Q: What does transition-state theory on HSE06-D3(BJ)//r²SCAN+rVV10 give for SnCl4 adsorbed on a-SiO<sub>2</sub> with an OH site density of 4.1 sites/nm² (A = 1.45 nm² per cell) (remark: not checked against measurements; one patch of a glass that a learned potential made; the slab has a lower form)?
A: The Arrhenius activation energy of molecular desorption (250 °C) is 0.72 eV, the log10 of the rate constant of molecular desorption in s⁻¹ (150 °C) is 7.6, the log10 of the rate constant of molecular desorption in s⁻¹ (250 °C) is 9.3, the log10 of the rate constant of molecular desorption in s⁻¹ (350 °C) is 10.4 and the log10 of the rate constant of molecular desorption in s⁻¹ (450 °C) is 11.2.